Computed values

## Cd6TeSe5 in P1
BEEF-vdW results
remark: doubtful: it includes the strain energy of another functional's geometry
energy of mixing from CdTe and CdSe in the P3121 structure: 7.827 meV/atom